Simulation summary

r2SCAN predicts that GaSnSb [P-3m1] ([1-100] axis strained uniaxially by +1.5%) has a mean transverse strain of -0.348 %.
PET-MAD-S 1.6 (machine-learned potential) gives PtPd2Ga [P4/mmm] a formation energy of -0.50 eV per atom.
MACE-MPA-0 (machine-learned potential) predicts that ordered LiIn0.5Al0.5SSe [P1] has a shear modulus (Hill average) of 18.49 GPa, a Young's modulus (Hill average) of 47.33 GPa, a Poisson's ratio (Hill average) of 0.280, a longitudinal speed of sound in a polycrystal of 4.253 km/s, a transverse speed of sound in a polycrystal of 2.350 km/s and an elastic Debye temperature of 272.5 K.
HSE06 predicts that ordered In0.2Al0.8P [R3m] (using the InGa4P5 cell parameters) has a calculated band gap of 1.76 eV.
HSE06 gives CdBe7S5Se3 [P3m1] (+1.5% biaxial strain in the (0001) plane, other dimensions held) a calculated smallest direct gap of 3.121 eV.
HSE06 predicts that RuNi2Cu [P-6m2] ((11-20) in-plane biaxial strain of +1%) has a volume of 11.8 Å³ per atom.
PBEsol predicts that SrLaGa2 [Amm2] has a lowest optical phonon at the zone centre (negative if imaginary) of 80.68 cm⁻¹, an electron-phonon coupling constant λ of 0.730 and an electrons' mean free path at 300 K of 1.805 nm.
optB88-vdW gives Cs2LiSb [F-43m] an electron effective mass of 0.16 electron masses.
HSE06 gives Sr3InO [Pm-3m] (-1% biaxial strain in the (001) plane) a volume of 28.2 Å³ per atom.
HSE06 gives Ti2RhPt [P4/mmm] a volume of 14.9 Å³ per atom.
PBEsol predicts that Ba3GeS5 [P-43m] has a highest zone-centre vibration of the computed cell of 378.6 cm⁻¹, a Poisson's ratio (Hill average) of 0.355, a longitudinal speed of sound in a polycrystal of 3.997 km/s, a transverse speed of sound in a polycrystal of 1.893 km/s and an elastic Debye temperature of 201.7 K.
EV93 gives ZnCrO4 (zinc chromate) [P2/c] (remark: doubtful) a mean electronic relative permittivity of 8.812 and a long-wavelength refractive index (mean over directions) of 2.969.
AM05 predicts that Sc2MoAl2Ga [C2/m] has a density of states within about 0.2 eV of the Fermi level of 0.777 states/eV per atom.
LDA predicts that RbK2ReO4 [I-4] ((001) in-plane biaxial strain of +0.8%) has a calculated band gap of 1.95 eV.
HSE06 predicts that CoPtSi4 [R-3m] has a lowest optical phonon at the zone centre (negative if imaginary) of 88.76 cm⁻¹.
LDA gives Nb2Ga3Pd3 [C222] (remark: doubtful: it includes the strain energy of another functional's geometry) an energy of mixing from NbPd3 and NbGa3 in the I4/mmm structure of 91.31 meV/atom.
PBEsol gives Y2ScNa3O6 [C2/m] a volume of 13.0 Å³ per atom.
HSE06+D3(BJ) predicts that NbSe2IBr [P-1] (remark: doubtful) has a hole mass (harmonic mean over directions) of 1.208 m_e.
LDA predicts that CaCdGa3 [I-4m2] has a lowest optical phonon at the zone centre (negative if imaginary) of 50.25 cm⁻¹.
SevenNet-0 (machine-learned potential) predicts that EuAgTeF [P4/nmm] has an elastic constant C44 of 18.38 GPa, a Poisson's ratio (Hill average) of 0.354, a longitudinal speed of sound in a polycrystal of 3.195 km/s, a transverse speed of sound in a polycrystal of 1.519 km/s and an elastic Debye temperature of 180.1 K.
LDA predicts that Sc3SbBi2 [P-3m1] (using the Y3SbBi2 cell parameters) has a density of states within about 0.2 eV of the Fermi level of 0.215 states/eV per atom.
PET-OMAD-S (machine-learned potential) predicts that ordered In0.6Ga0.2Al0.2As [R3m] has a bulk modulus of 57 GPa.
WC gives BaAlAu2Zn [I-4m2] (using the BaMgAu2Zn cell parameters) a density of states within about 0.2 eV of the Fermi level of 0.494 states/eV per atom.
r2SCAN gives PdZn3 [I4/mmm] a density of states within about 0.2 eV of the Fermi level of 0.200 states/eV per atom, a mean Fermi velocity of 10.78 10⁵ m/s, a Drude plasma energy (mean over directions) of 7.199 eV, a Drude plasma energy (in the basal plane) of 7.940 eV, a Drude plasma energy (along c) of 5.421 eV and a resistivity times mean free path, ρλ (mean over directions) of 11.09 10⁻¹⁶ Ω m².